Task: estimate the r²SCAN-D4/SMD//B3LYP-D4 result for Si-H cleavage, SiH(GeH3)2-H cluster for SiGe, HF2⁻ with NH4⁺, aqueous (3 more waters included explicitly, 1 mol dm⁻³ etchant with its components already associated, proceeds associatively) (remark: this method missed its lab check).
Answer: activation free energy at 25 °C (largest rise from the reactants or any earlier minimum) 73.2 kJ mol⁻¹ and log₁₀(k_TST/s⁻¹) per bond (25 °C, [preassociated etchant] = 1 M) 0.0

Task: estimate the HISS result for a Fe-for-Si substitution (Fe_{Si}) in sinoite (disilicon dinitride oxide) (total spin moment of 3 μB in the +1 charge state and 4 μB in the 0 charge state) (remark: the spin is unsure; this method missed its lab check).
Answer: (0/+1) level relative to the valence band maximum 0.65 eV and (0/+1) level's depth below the conduction band minimum 6.78 eV

Q: What does TASK on r²SCAN geometries give for Sb-doped InGaZnO4 (R3m, 11.1% of Ga sites substituted, 1.4×10²¹ cm⁻³) (Ga and Zn ordered into separate layers, periodic C1h impurity centers in the neutral charge state, lattice vectors from r2SCAN before doping, SOC off) (remark: not checked against measurements; another form is close in energy, and other methods may prefer it)?
A: The calculated gap between occupied and unoccupied bands of the doped supercell at the sampled k-points is 1.387 eV.

Task: estimate the rev-vdW-DF2//r²SCAN+rVV10 result for the etch step *TaBr2 + *Br → TaBr3(g) (the Ta is an adatom, and takes Br from the terrace) on Ta(110) with 3.3 Br/nm² on the terrace (periodic surface cell, 1.23 nm² in area) (remark: not checked against measurements; other bonds change too; the open-shell product is less sure).
Answer: energy of reaction with the products at infinite separation 5.58 eV, product desorption energy 4.78 eV and desorption energy of the gaseous product from its lowest adsorbed form found 5.32 eV

Task: estimate the binary-encounter-Bethe (BEB) theory on G0W0 levels//ωB97X-D3(BJ) result for gaseous AlH(PH3) (name: hydrido(phosphine)aluminium) (remark: this method missed its lab check).
Answer: peak electron-impact TICS 10.3 Å²

Q: What does HSE06 ΔSCF on r²SCAN+rVV10 geometries give for a surface Al atom (bonded to 4 O, and to N of the adsorbate; 1.0 Å below the adsorbate-free surface's top heavy atom) beside intact adsorbed Ta(NMe2)5 on amorphous Al2O3 with a surface OH density of 7.2 nm⁻² (0.45 nm⁻² coverage) (remark: its lab check passed, but had no case like this; one small patch, and a learned potential made the glass; the surface is metastable, as it has a lower form; partly dissociated, with a bond stretched by over 18%; its calibration, in a metal, may not carry over; at best metastable, as a reacted form is lower; a bond of the surface opens)?
A: The Al 2p3/2 BE (vs. E_vac of the adsorbate-free surface, one-point calibration to experiment) is 79.36 eV.

Q: What does r²SCAN+rVV10 give for the reaction O-H* + Mn(EtCp)2 → O-Mn(EtCp)* + EtCpH (first ligand exchange) on hydroxylated monoclinic HfO2(-111), with 2.3 terminal OH and 2.3 bridging OH per nm² (1.31 nm² cell) (remark: this method missed its lab check on barriers; a lower path may exist)?
A: The overall activation energy, largest rise from any state to a later one, with desorption included is 0.59 eV.

Q: What does ωB97M-V//ωB97X-D3(BJ) give for gaseous Rh(N(CH3)2)Cl2 (remark: a ground state's spin is unsure)?
A: The ES − ET is 6.9 kJ mol⁻¹.